Calculated properties

A neutral Hf-on-Fe antisite in C15 HfFe2 (Fd-3m) (24-atom cell, Fe-rich) was studied in GGA-PBE (remark: doubtful), where its E_form equals 2.38 eV.
Within GGA-PBEsol, the (100) surface of Hf2TiN3 (C2/m) (6.6 Å film) is found to have an average nearest-neighbor distance of 2.138 angstrom, a z_max − z_min of the slab's atomic positions of 4.564 angstrom and a shortest interatomic distance d_min of 2.023 angstrom.
In3Al2NAs4 (R3m) was studied in GGA-PBEsol, where its lattice parameter a equals 4.029 angstrom, its lattice constant c equals 49.81 angstrom, its crystal density equals 5.066 g/cm^3, its average nearest-neighbor distance equals 2.410 angstrom and its shortest interatomic distance d_min equals 2.156 angstrom.
The (001) surface of AuCuAl2 (P21/m) (12.6 Å film) was studied in GGA-PBEsol, where its theoretical bandgap equals 0.00 eV.
CuAu-ordered GaAs₀.₅Sb₀.₅ (P4̄m2, #115) was studied in B3LYP, where its theoretical bandgap equals 0.00 eV. Measurements on GaAs0.5Sb0.5 (alloy, F-43m) find a band gap of 0.81 eV.
Within HSE03, the (112̄0) facet of silicon carbide (SiC) (P6̄m2, #187) (6.2 Å film) is found to have an electron affinity χ of 4.26 eV. Experimentally, SiC (4H, P63mc) has an electron affinity of 3.2 eV.
AuInTe2 (R3m) was studied in GGA-PBE, where its D(E) averaged from about 0.2 eV below to about 0.2 eV above E_F equals 0.239 states/eV per atom and its mean Fermi velocity ⟨v_F⟩ equals 3.957 10⁵ m/s.
Within GGA-PBEsol, Ni2In3 (P-3m1) is found to have a D(E) averaged from about 0.2 eV below to about 0.2 eV above E_F of 0.323 states/eV per atom.
ScInN2 (R-3m) was studied in GGA-PBE, where its theoretical bandgap equals 1.04 eV.
Within GGA-PBEsol, the (001) facet of zirconium diarsenide (ZrAs₂) (Pnma, #62) (9.0 Å film) is found to have a workfunction of 4.33 eV.
Ga₅P₂As₂Sb (112̄0) (R3m, #160) (4.1 Å film) was studied in GGA-PBE, where its theoretical bandgap equals 1.54 eV.
A sheet of Si3H (P-3m1) (2 layers) was studied in LDA, where its cleaving energy equals 0.19 J/m2.
ordered Sn₀.₅Si₀.₅O₂ (010) (Cmmm, #65) (12.7 Å film) was studied in GGA-PBE, where its electron affinity χ equals 5.52 eV.
BaCaTi2O6 (P4/mmm) was studied in LDA+U, where its theoretical bandgap equals 2.10 eV.
A nanosheet of Ge₂PBr was studied in GGA-PBEsol, where its valence band maximum below the vacuum level equals 5.38 eV.
The (0001) facet of low quartz (silicon dioxide) (7.3 Å film) was studied in PW91, where its valence band maximum below the vacuum level equals 8.58 eV. In the lab, SiO2 (amorphous) shows an ionisation energy of 9.4 eV.